Computed values

An ordered monolayer of the sulfonic acid C8H18O3S (R-SO3H → RSO3* + H*, R = octyl, H* on a surface anion) on bare Cu2O(111) was studied in r2SCAN+rVV10 on rev-vdW-DF2 geometries (remark: not checked against measurements; a non-stoichiometric surface may be more stable; a small difference, which magnifies errors; at one density or more, not every molecule is bonded to the surface; at one density or more, protons moved, so the layer isn't quite the equation's product; at one density or more, includes a rearrangement of the surface), where its differential reaction energy per molecule from 3.23 to 4.84 molecules/nm² (negative = favorable) equals -1.3 eV.